PBE gives Ga5P4As (11-20) (R3m) (slab thickness = 3.9 Å) a computed band gap Eg of 1.85 eV. As measured, bulk GaP0.8As0.2 (alloy, F-43m) has a band gap of 2.06 eV (polycrystal, indirect, photovoltaic and luminescence).